Calculated properties

DFT-PBEsol predicts that a phosphorus-on-arsenic substitution in VPd$_5$As in No. 123 (1/4 substitution) has a density of states N(E) averaged over approximately E$_F$ ± 0.4 eV of 0.772 states/eV per atom, a DOS spin polarization near E$_F$ of 62.68 %, a total magnetic moment per cell of 7.435 Bohr magnetons and a maximum spin magnetic moment on a single atom of 1.659 Bohr magnetons.
mBEEF gives a neutral vacancy on the niobium sublattice (site 2 of 4) in Nb$_2$CN in No. 156 (32-site supercell) a density of states N(E) averaged over approximately E$_F$ ± 0.4 eV of 0.317 states/eV per atom.
WC gives L12 VRh$_3$ a density of states N(E) averaged over approximately E$_F$ ± 0.4 eV of 0.755 states/eV per atom.
r²SCAN+SOC predicts that a silver-on-silicon substitution (next to 3 Co and 6 Ti) in TiCoSi in No. 189 (1/9 substitution) (remark: doubtful: the average over energy may be far from the value at the Fermi level itself, and can even change the other way) has a density of states N(E) averaged over approximately E$_F$ ± 0.4 eV of 0.675 states/eV per atom.
mBEEF gives Hg substituting for In (site 2 of 3) in Sr2RhPd3In4 in C222 (1 in 12) a density of states N(E) averaged over approximately E$_F$ ± 0.4 eV of 0.479 states/eV per atom.
DFT (r2SCAN) predicts that Pd$_4$CrCu$_{11}$ in No. 38 (close dopant pair) has a density of states N(E) averaged over approximately E$_F$ ± 0.4 eV of 0.385 states/eV per atom, a DOS spin polarization near E$_F$ of 23.99 %, a total magnetic moment per cell of 7.752 Bohr magnetons, a maximum spin magnetic moment on a single atom of 3.479 Bohr magnetons and a pair association energy (negative favors association) of 0.096 eV.
hybrid DFT (HSE06) predicts that an aluminum-on-germanium substitution (next to 2 Ge and 2 Sn) in Sn$_5$Ge$_5$Si$_2$ in No. 6 (1/10 substitution) has a density of states N(E) averaged over approximately E$_F$ ± 0.4 eV of 0.144 states/eV per atom.
r²SCAN+rVV10 predicts that an antimony-on-phosphorus substitution (4-fold site) in ThCo$_2$P$_2$ in No. 129 (1/12 substitution) has a density of states N(E) averaged over approximately E$_F$ ± 0.4 eV of 0.354 states/eV per atom, a DOS spin polarization near E$_F$ of 5.35 %, a total magnetic moment per cell of 4.184 Bohr magnetons and a maximum spin magnetic moment on a single atom of 0.976 Bohr magnetons.
OFR2 predicts that Pt9AlSn2 in P4/mmm has a density of states N(E) averaged over approximately E$_F$ ± 0.4 eV of 0.413 states/eV per atom.
revTPSS gives a neutral Mo-on-Os antisite in LiMoOsAl in F-43m (32-atom cell) a density of states N(E) averaged over approximately E$_F$ ± 0.4 eV of 0.376 states/eV per atom.
hybrid DFT (HSE06) gives Sn$_2$Ge$_3$C in No. 8 a density of states N(E) averaged over approximately E$_F$ ± 0.4 eV of 0.112 states/eV per atom.
rVV10 gives Ta$_2$TiPt$_2$Se$_{10}$ in No. 1 a density of states N(E) averaged over approximately E$_F$ ± 0.4 eV of 0.379 states/eV per atom.
rMS-RPBEl gives BaAg$_3$Sn in No. 107 a density of states N(E) averaged over approximately E$_F$ ± 0.4 eV of 0.415 states/eV per atom.
r²SCAN+D3(BJ)-ATM predicts that a molybdenum-on-vanadium substitution in TiAl3-type VPd$_3$ (1/8 substitution) has a density of states N(E) averaged over approximately E$_F$ ± 0.4 eV of 0.843 states/eV per atom, a DOS spin polarization near E$_F$ of 36.07 % and a maximum spin magnetic moment on a single atom of 1.644 Bohr magnetons.
r²SCAN+SOC predicts that Pd3B in Pnma has a density of states N(E) averaged over approximately E$_F$ ± 0.4 eV of 0.356 states/eV per atom.
vdW-DF-C09 gives a lead-on-arsenic substitution in AuBi$_2$As in No. 160 (1/7 substitution) a density of states N(E) averaged over approximately E$_F$ ± 0.4 eV of 0.449 states/eV per atom.
DFT (r2SCAN) predicts that SrLa$_2$Bi$_9$ in No. 123 has a density of states N(E) averaged over approximately E$_F$ ± 0.4 eV of 0.516 states/eV per atom.
DFT (r2SCAN) gives Fe$_4$Co$_3$NiB$_4$ in No. 38 a density of states N(E) averaged over approximately E$_F$ ± 0.4 eV of 0.541 states/eV per atom, a DOS spin polarization near E$_F$ of -52.60 % and a maximum spin magnetic moment on a single atom of 2.575 Bohr magnetons.
GFN1-xTB (tight binding) predicts that a tungsten-on-niobium substitution (site 2 of 2) in a sheet of Nb$_2$Mo$_3$Se$_{10}$ (1/4 substitution) has a density of states N(E) averaged over approximately E$_F$ ± 0.4 eV of 0.681 states/eV per atom.
DFT-PBEsol gives ScIrGa$_2$ in No. 11 a density of states N(E) averaged over approximately E$_F$ ± 0.4 eV of 0.563 states/eV per atom.
DFT (r2SCAN) gives a neutral vacancy on the rhodium sublattice in Ba$_2$Rh in No. 164 (27-site supercell) a density of states N(E) averaged over approximately E$_F$ ± 0.4 eV of 0.663 states/eV per atom.
DFT-PBEsol predicts that W substituting for Ni (site 1 of 2) in BaNi4O8 in R-3m (25% W) has a density of states N(E) averaged over approximately E$_F$ ± 0.4 eV of 0.344 states/eV per atom, a DOS spin polarization near E$_F$ of 70.80 %, a total magnetic moment per cell of 4 Bohr magnetons and a maximum spin magnetic moment on a single atom of 0.957 Bohr magnetons.
r²SCAN+D3(BJ) gives a neutral S vacancy (next to 2 Mo and 1 Nb) in NbMoS2Se2 in Pmm2 (24-atom cell) a density of states N(E) averaged over approximately E$_F$ ± 0.4 eV of 0.446 states/eV per atom.
BLYP+U+SOC predicts that EuZn2SiGe in Cmcm has a density of states N(E) averaged over approximately E$_F$ ± 0.4 eV of 0.282 states/eV per atom, a maximum spin magnetic moment on a single atom of 6.699 Bohr magnetons and a maximum absolute site-resolved orbital moment m$_{orb}$ of 0.032 Bohr magnetons.